{"compound": "Ni3CoSi4", "space_group": "Pm, no. 6", "method": "PBEsol", "mean distance from Co to its 10 nearest neighbours [Å]": 2.447}